Simulation summary

Q: What does r2SCAN+U give for 1T-Li2MnO2?
A: The mean Mn spin moment together with the spin it induces in its surroundings is 5 Bohr magnetons.